First-principles data

r2SCAN+rVV10 run on Ca₉Sb₃N₂ (P3̄m1, No. 164) finished: formation energy = -1.1 eV per atom
r2SCAN run on Ti₂RuIr (Fm3̄m, No. 225) finished: average Bader charge of Ti = 1.50 e, average Bader charge of Ru = -1.07 e, average Bader charge of Ir = -1.93 e
r2SCAN run on Y6SiSe2S3 (C2/m) finished: real part of the relative permittivity at 633 nm = 0.83, imaginary permittivity ε″ at 633 nm = 2.6
HSE06 run on Co2O3F (Cmcm) finished: calculated minimum vertical gap between the valence and conduction bands = 1.02 eV
r2SCAN shifted to the HSE06 gap run on Li₁₄Mn₂Se₉ (P3̄, No. 147) finished: long-wavelength index of refraction = 2.04, high-frequency dielectric constant ε_∞ = 4.15, 589 nm refractive index = 2.11, long-wavelength birefringence = 0.006, 589 nm birefringence = 0.007, Abbe number = 20
r2SCAN run on HfAu4 (I4/m) finished: density of states at the Fermi level = 0.23 per eV per atom
r2SCAN+rVV10 run on RbHgBrCl2 (Cmcm) finished: formation energy = -1.3 eV per atom
r2SCAN+U run on V5O12 (P1) finished: 3d-projected electron count per V site in the occupied bands = 2.9, band center ε_3d − E_VBM of occupied V states = -4.49 eV, 2p-projected electron count per O site in the occupied bands = 4.7, band center ε_2p − E_VBM of occupied O states = -3.77 eV
r2SCAN run on Hf4Ir7Ge6 (Im-3m) finished: volume = 16 Å^3/atom
r2SCAN+rVV10 run on Ni(IO₃)₂·2H₂O (Pbca, No. 61) finished: largest on-site spin moment (sphere-integrated) = 1.66 μB, mean spin splitting ⟨ΔE_s⟩ of the filled bands (topmost 1 eV) = 0.012 eV, splitting between spin-up and spin-down bands averaged over the bottom 1 eV of empty states = 0.022 eV, energy of the most stable non-altermagnetic spin configuration with respect to the most stable altermagnetic one = 0.0 meV per magnetic atom
r2SCAN+rVV10 run on Hg(SeH)I (R3m) finished: volume = 28 Å^3/atom
r2SCAN+U run on ordered Na₁.₅Li₁.₅FeCO₇P (P1, No. 1) finished: 3d-projected electron count per Fe site in the occupied bands = 6.2, band center ε_3d − E_VBM of occupied Fe states = -3.30 eV, 2p-projected electron count per C site in the occupied bands = 1.4, band center ε_2p − E_VBM of occupied C states = -7.30 eV, 3p-projected electron count per P site in the occupied bands = 1.1, band center ε_3p − E_VBM of occupied P states = -6.80 eV